First-principles data

Q: What does HSE06 give for Te_Si (site 4 of 5) in SiC (P3m1) (1 in every 20 substituted)?
A: The substitution energy is 7.80 eV.